First-principles data

the first transition state in the aqueous cleavage of the Ge-Ge bond of Ge(GeH3)3-GeH3 (a cluster model of germanium) by F⁻, 3 further explicit waters, etchant at 1 mol/L, direct path with no adduct; at this point: Ge-F forms and Ge-Ge breaks
functional: ωB97M-V/SMD//B3LYP-D4
Ge-Ge Wiberg bond order (bond to the leaving group): 0.06
intrinsic atomic orbital charge on the central Ge: 0.45 e
intrinsic atomic orbital charge on the leaving Ge: -0.39 e
Ge-F Wiberg bond order (forming bond): 0.52